DFT results

When Mo on Hf's site in monoclinic HfO2 [P21/c] (in its lowest form at each charge) is calculated with HSE06 hybrid DFT (remark: the supercell may bias an open shell's anisotropy; not checked against measurements), the slope of the defect formation energy versus biaxial strain in the (001) plane (tensile positive) for charge state 0 is 44 meV/% and the strain derivative of the defect formation energy under uniaxial tension along [100], charge state 0 is 10 meV/%.

When the gas-phase dissociative ionization e⁻ + Rh(MeCp)(C2H4) → Rh(C2H4)⁺ + MeCp + 2 e⁻ is calculated with B2GP-PLYP-D3(BJ)//ωB97X-D3(BJ) (remark: not checked against measurements), the thermochemical reaction threshold ΔE(0 K) is 10.74 eV.

We ran transition-state theory on HSE06-D3(BJ)//r²SCAN+rVV10 on the reaction Si-H* + HfCpCl3 → Si-HfCl3* + CpH (HfCpCl3 = trichloro(cyclopentadienyl)hafnium) on Si(100)-(2×1) with two H per dimer, one on each dimer atom (surface cell area 1.18 nm², p = 10 Pa) (remark: r2SCAN+rVV10 missed its lab check on sticking probabilities; the saddle may be that of another motion; with estimated vibrations) and found that its log10 of the net rate per site in s⁻¹ at 150 °C, ignoring competing reactions is -18.6, its log10 of the net rate per site in s⁻¹ at 250 °C, ignoring competing reactions is -15.4, its log10 of the net rate per site in s⁻¹ at 350 °C, ignoring competing reactions is -13.2 and its log10 of the net rate per site in s⁻¹ at 450 °C, ignoring competing reactions is -11.6.

We ran r²SCAN + T-matrix and Boltzmann transport on a substitutional Sr impurity at the Al site (Sr_Al) in AlN (charge state -1, free-carrier scattering neglected, defect concentration 1 × 10²⁰ cm⁻³, directionally averaged) (remark: this method missed its lab check on dopants that give free carriers; the defect's scattering is probably a little low) and found that its lattice thermal conductivity at room temperature with defect scattering from force-constant changes only is 143 W/(m·K).